Calculated properties

Si30C10O55H30 supercell representing OSG (SiCOH) with 1 terminal methyl per 3 Si, one HCl molecule, diffusion bottleneck in a single cell, its center 1.02 Å from the closest atom of the guest-free glass, closest contact d(H–O) = 1.89 Å by r²SCAN+rVV10 (remark: not checked against measurements; the glass is a bond-switching model) → ETS − E_gas for permeation (TS: highest point of the easiest path through the glass, gas: free-gas reference state) 0.44 eV, energy barrier for diffusion along the easiest path through the glass (highest point minus lowest-energy site) 0.90 eV, ZPE correction to the activation energy of permeation 0.06 eV
a-InZnO (In:Zn = 1:5), O atom (bonded to 3 Zn; to 4 Zn without the defect; 3.42 Å from the defect) at interstitial H (charge -1; as H on metal; nearest metals Zn at 1.7 Å, Zn at 1.9 Å, In at 2.5 Å, Zn at 2.6 Å and Zn at 2.7 Å) by r2SCAN (remark: such values missed their lab check; a learned potential made the glass; usually not the lowest form at this charge; the sign means little, as η is near 1) → ¹⁷O NMR quadrupolar coupling parameter C_Q 3.47 MHz, electric-field-gradient (EFG) asymmetry η 0.90
2×1-reconstructed clean Si(001), reaction GeH4(g) → GeH3* + H* (dissociative adsorption; GeH3 goes to the C atom and H to the Si atom) at the two atoms of one dimer (bare Si and bare C), in-plane supercell area 2.36 nm² by transition-state theory on RPBE//r²SCAN+rVV10 (remark: r2SCAN+rVV10 missed its lab check on barriers) → decadic logarithm of the rate per available site in 1/s, from the gas phase over the barrier, at 1 Torr and 400 °C -0.9, decadic logarithm of the rate per available site in 1/s, from the gas phase over the barrier, at 1 Torr and 600 °C -0.1, decadic logarithm of the rate per available site in 1/s, from the gas phase over the barrier, at 1 Torr and 800 °C 0.5, decadic logarithm of the rate per available site in 1/s, from the gas phase over the barrier, at 1 Torr and 1000 °C 0.9
monoclinic hafnium dioxide, Au_Hf center, charge -2, spin 1/2, about C1 symmetry, nucleus: O with 3 Hf at 2.08 to 2.22 Å and 1 Au at 2.09 Å, 2.09 Å from the atom with the most spin by r²SCAN on HSE06 geometries (remark: in a test radical the isotropic part was over 25% off the all-electron value) → isotropic ¹⁷O HFCC -50.3 MHz, ¹⁷O anisotropic hfi parameter (A∥ − a)/2 -12.8 MHz
Ir (Fm-3m), free-standing 1.16 nm thick (100) film, 6 atomic layers, 300 K, current along [011] by r2SCAN (remark: not checked against measurements) → ballistic Landauer conductance per unit width at μ − EF = -0.2 eV 26.4 G₀/nm, ballistic Landauer conductance per unit width at μ − EF = -0.1 eV 25.7 G₀/nm, ballistic Landauer conductance per unit width at μ − EF = +0.1 eV 24.3 G₀/nm, ballistic Landauer conductance per unit width at μ − EF = +0.2 eV 23.8 G₀/nm
reaction of adsorbed CuCl with adsorbed H to give adsorbed Cu and adsorbed HCl on the (111) surface of copper by RPBE//rev-vdW-DF2 (remark: only an estimate, as no saddle converged) → activation energy relative to the separately adsorbed reactants 0.99 eV
amorphous Si3N4 (4.3 NH2 and 4.3 NH per nm²) relative to amorphous SiO2 (4.1 OH per nm²), initial uptake of HfCl4 after the inhibitor acetylacetone (enol) (100 Pa; a layer with a one-molecule gap in each cell wherever it stays), precursor supplied at 10 Pa by transition-state theory on HSE06-D3(BJ)//r²SCAN+rVV10 (no better than guessing on published processes) (remark: r2SCAN+rVV10 missed its lab check on sticking probabilities; first steps on ideal surfaces, not a film's selectivity; one patch of a glass that a learned potential made; the slab has a lower form; this approach missed its lab check on selectivity; uptake on Si3N4 may be too high) → log10 of the ratio of the uptake rate on Si3N4 to that on SiO2 at 150 °C 0.0, log10 of the ratio of the uptake rate on Si3N4 to that on SiO2 at 250 °C 0.0, log10 of the ratio of the uptake rate on Si3N4 to that on SiO2 at 350 °C 0.0
the aqueous cleavage of the Ge-S bond of Ge(OH)3-SGeH3 (a cluster model of sulfur-passivated germanium) by HF2⁻, 3 further explicit waters, etchant at 1 mol/L, associative path by ωB97M-V/SMD//B3LYP-D4 (remark: this method missed its lab check) → ΔG of the reactant complex vs. separated reactants (25 °C) 5.3 kJ mol⁻¹, Gibbs energy of activation Δ‡G for TS1 measured from the isolated reactants (formation of the Ge-F bond, 25 °C) 37.4 kJ mol⁻¹, G(adduct intermediate) − G(separated reactants) at 25 °C 17.6 kJ mol⁻¹, Gibbs energy of the Ge–S cleavage transition state (TS2) at 25 °C measured from the reactants at infinite separation 62.4 kJ mol⁻¹, ΔGPC relative to isolated reactants (T = 25 °C) 5.9 kJ mol⁻¹
a 5-atom Ru cluster on Ag(111), lowest form found, unreacted with the surface by PBEsol (remark: the same calculation in r2SCAN+rVV10 missed its lab check; its magnetic state differs between methods) → cluster binding energy per atom vs. separated adatoms on the surface (positive = bound) 2.26 eV, E_(N−1) + E1 − EN (adsorbed clusters and isolated adatom) 2.73 eV, E_form per atom (vs. bulk metal) 2.47 eV, cluster binding energy per atom with respect to atoms in vacuum (> 0 if bound) 5.30 eV, energy to split into supported clusters of 3 and 2 atoms 3.57 eV
BH2OC(CH3)(CHC(CH3)(O))(ads) on Ru(10-11) by RPBE//rev-vdW-DF2 (remark: the same calculation in rev-vdW-DF2 missed its lab check on binding energies; some starts fell apart, so it may be short-lived) → Gibbs adsorption energy within the harmonic approximation at 200 °C and 10 Pa 0.48 eV, Gibbs adsorption energy within the harmonic approximation at 300 °C and 10 Pa 0.78 eV, Gibbs adsorption energy within the harmonic approximation at 400 °C and 10 Pa 1.08 eV
amorphous In-Ga-Zn oxide (In:Ga:Zn = 5:1:6), Zn atom (bonded to 4 O; 2.85 Å from the defect) at interstitial H (charge -1; as a hydroxyl; nearest metals Zn at 2.3 Å, Zn at 2.4 Å, Zn at 2.8 Å, Zn at 2.8 Å and In at 2.8 Å) by r2SCAN (remark: not checked against measurements; a learned potential made the glass; it may ionize in a larger cell; metals trap two of the electrons, and in HSE06 such forms are almost never as stable as charge +1; includes a lasting rearrangement of the glass; without the cell's charged background, about 0.2 eV higher per unit of positive charge; with the core hole its sign may differ) → initial-state ΔBE(Zn 1s) vs. the Zn mean in the defect-free film 0.19 eV, initial-state ΔBE(Zn 1s) vs. the same atom without the defect -0.01 eV
CH3C(CH)CH2 adspecies on the Al termination of RuAl(100) by rev-vdW-DF2 → shortest interfacial C–Al bond, adsorbate C to surface Al 2.08 Å, longest C–C bond in the adsorbed species 1.51 Å
rhodium monosilicide (RhSi) (Pnma), Ge_Si center by r2SCAN → ΔV_rel, 192-site supercell 2.5 Å^3, distance from the point-defect atom to the closest rhodium atom 2.46 Å, Q_Bader(Ge), defect atom 0.39 e
NbPtSi (Pnma), after r2SCAN structural relaxation, unit cell with b < a < c by r²SCAN with spin–orbit coupling → ballistic conductance per unit area across the (001) plane 0.379 ×10¹⁵ S/m², ballistic conductance per unit area across the (100) plane 0.288 ×10¹⁵ S/m², ballistic conductance per unit area across the (010) plane 0.349 ×10¹⁵ S/m², ballistic conductance per unit area across the (110) plane 0.328 ×10¹⁵ S/m², ballistic conductance per unit area across the (101) plane 0.336 ×10¹⁵ S/m², ballistic conductance per unit area across the (011) plane 0.343 ×10¹⁵ S/m²
tetragonal (P42/nmc) HfO2 with Ca on 3.12% of the cation sites and compensating vacancies on 1.56% of the O sites, clamped to the polar phase's (111) plane at +3% biaxial strain, in its own lowest orientation, one quasi-random Hf31CaO63 cell by r²SCAN+rVV10 (remark: the tetragonal cell is distorted, and is tetragonal only on average) → V per cation 33.86 Å^3, in-plane film stress, averaged over the two in-plane directions (tensile > 0) 5.6 GPa
rutile TiO2 supercell (8 formula units) containing 1 oxygen vacancy and 2 Gd substituting for Ti, lowest-energy configuration found, relaxed to zero stress, space group C2, parent rutile axes with a ≤ b by PBEsol on r²SCAN+rVV10 geometries (remark: not checked against measurements) → mean Born effective charge Z*aa of Ti 5.13 e, average Born dynamical charge of Ti along b 5.13 e, mean Z*cc(Ti) 5.89 e, mean Born effective charge Z*aa of Gd 4.11 e, average Born dynamical charge of Gd along b 4.11 e, mean Z*cc(Gd) 4.86 e
Σ65 (970)[001] symmetric tilt grain boundary in bcc Ta by r2SCAN (remark: not checked against measurements; may depend on the cell's size) → work of separation 4.37 J m⁻²
methylated amorphous SiO2 with 2.8 Si-CH3/nm² and 1.4 OH/nm² (model of SiOCH), bis(ethylcyclopentadienyl)ruthenium adsorbed on a full inhibitor layer of (dimethylamino)dimethyl(octyl)silane (bound by SiMe2(nOct)(NMe2) + H* → SiC10H23* + C2H7N; 0.7 per nm²), in-plane cell area 1.45 nm² by optB88-vdW//r²SCAN+rVV10 (remark: not checked against measurements; one patch of a glass that a learned potential made; the slab may have a lower form) → adsorption energy for molecular (undissociated) adsorption, negative if favourable -0.93 eV
elemental silicon (Si), Co_Si center, charge 0, spin 1/2, about C3v symmetry, nucleus: Co with 4 Si at 2.31 to 2.33 Å, part of the defect and with the most spin by DD-PBE0 on HSE06 geometries (remark: not checked against measurements; not fully relaxed; may be spin-contaminated) → ⁵⁹Co NQCC -66.2 MHz
isolated neutral Y–Ba diatomic system, different orbitals for different spins, lowest state found by scalar-relativistic CCSD(T) (remark: less sure, as one determinant describes the pair poorly; unlike r2SCAN's) → number of excess majority-spin electrons at a distance of 2.2 Å 1, number of excess majority-spin electrons at a distance of 2.4 Å 1
antipolar orthorhombic (Pbca) HfO2 with Y on 3.12% of the cation sites, Gd on 3.12% of the cation sites and compensating vacancies on 1.56% of the O sites, stress-free, one quasi-random Hf30YGdO63 cell by PBEsol (remark: not checked against measurements) → energy relative to the polar o-phase (Pca2_1) -11.7 meV per formula unit
the reaction MoCp2* → Mo(Cp)* + (Cp)* on Mo(110) by rev-vdW-DF2 → length of the breaking Mo-C bond in the transition state 3.42 Å, rigid-slab imaginary frequency at the first-order saddle point, given as a positive number 43 1/cm, total net Bader charge of the adsorbed species in the TS geometry -0.91 e, zero-point vibrational energy correction to the forward reaction barrier 0.07 eV
Te-doped 3C-SiC (F-43m) with 3.7% of the Si sites substituted (1.8×10²¹ cm⁻³), periodic impurity array (q = 0), undoped r2SCAN latt. params., site sym. -43m, w/o SOC by HSE06 on r²SCAN geometries (remark: not checked against measurements) → theoretical EC − EV of the undoped host 2.224 eV
amorphous Al2O3 surface with an OH density of 7.2 nm⁻², reaction Mo(CO)6 → Mo(CO)5* + CO at a full inhibitor layer of butylamine (bound by BuNH2 + OH* → C4H10N* + H2O; 3.6 per nm²), less one molecule per cell,, in-plane cell area 1.11 nm² by optB88-vdW//r²SCAN+rVV10 (remark: not checked against measurements; one patch of a glass that a learned potential made; the slab has a lower form) → E(adsorbed products) − E(separated reactants) 0.24 eV